DFT results

pair of H atoms in an O vacancy of amorphous InGaZnO<sub>4</sub> (cooling rate 270 K/ps), mean value over the sites / HSE06 + transition-state theory with r2SCAN prefactors (remark: a learned potential made the glass; not checked against measurements; in r2SCAN it would probably ionise first at some sites) / log10 k, k in s⁻¹, for the lowest-barrier conversion of two H on metals into one H on metal and one hydroxyl, charge state 0, 100 °C -2.4 / log10 k, k in s⁻¹, for the lowest-barrier conversion of two H on metals into one H on metal and one hydroxyl, charge state 0, 250 °C 2.1 / log10 k, k in s⁻¹, for the lowest-barrier conversion of two H on metals into one H on metal and one hydroxyl, charge state 0, 400 °C 4.7
fluorine-on-oxygen substitutional defect in amorphous indium-gallium-zinc oxide (In:Ga:Zn molar ratio of 10:1:1), mean value over the sites / HISS + transition-state theory with r2SCAN prefactors (remark: a learned potential made the glass; not checked against measurements; a lower hop is often missed; one hop doesn't show how mobile it is) / log10 of the lowest-barrier hop rate per second, charge +1, F moving to another site, at 100 °C -11.9 / log10 of the lowest-barrier hop rate per second, charge +1, F moving to another site, at 250 °C -4.7 / log10 of the lowest-barrier hop rate per second, charge +1, F moving to another site, at 400 °C -0.7
two H trapped at one O vacancy in amorphous In–Ga–O with an In:Ga cation ratio of 1:2, mean value over the sites / HSE06 (relaxed in HSE06) + transition-state theory with r2SCAN prefactors (remark: a learned potential made the glass; not checked against measurements; only 4 of 8 sites gave a value; a larger cell would probably lower r2SCAN's barrier at some sites) / common logarithm of the lowest-barrier rate per second for two H on metal sites combining into H<sub>2</sub>, q = 0, 100 °C -7.7 / common logarithm of the lowest-barrier rate per second for two H on metal sites combining into H<sub>2</sub>, q = 0, 250 °C -1.6 / common logarithm of the lowest-barrier rate per second for two H on metal sites combining into H<sub>2</sub>, q = 0, 400 °C 1.8
Cl_O in amorphous In-Zn oxide (In:Zn = 1:5), mean value over the sites / HSE06 + transition-state theory with r2SCAN prefactors (remark: a learned potential made the glass; not checked against measurements; a lower hop is often missed; one hop doesn't show how mobile it is) / log10 of the lowest-barrier hop rate per second, charge +1, Cl moving to another site, at 100 °C -3.8 / log10 of the lowest-barrier hop rate per second, charge +1, Cl moving to another site, at 250 °C 0.9 / log10 of the lowest-barrier hop rate per second, charge +1, Cl moving to another site, at 400 °C 3.5
oxygen interstitial (O_i) in a-In-Ga-Zn-O with In:Ga:Zn = 1:3:2, mean value over the sites / r2SCAN + transition-state theory (remark: a learned potential made the glass; not checked against measurements; it may sooner change its charge at most sites; a lower hop is often missed) / log10 of the per-second rate at which the O–O bond moves to another pair of O by its lowest-barrier path, charge state 0, at 100 °C -0.7 / log10 of the per-second rate at which the O–O bond moves to another pair of O by its lowest-barrier path, charge state 0, at 250 °C 3.2 / log10 of the per-second rate at which the O–O bond moves to another pair of O by its lowest-barrier path, charge state 0, at 400 °C 5.4
chlorine interstitial (Cl_i) in a-In-Ga-Zn-O with In:Ga:Zn = 2:1:1, mean value over the sites / HSE06 + transition-state theory with r2SCAN prefactors (remark: a learned potential made the glass; not checked against measurements; a lower hop is often missed; one hop doesn't show how mobile it is) / log10 of the lowest-barrier hop rate per second, charge -1, Cl moving to another site, at 100 °C -8.7 / log10 of the lowest-barrier hop rate per second, charge -1, Cl moving to another site, at 250 °C -2.3 / log10 of the lowest-barrier hop rate per second, charge -1, Cl moving to another site, at 400 °C 1.2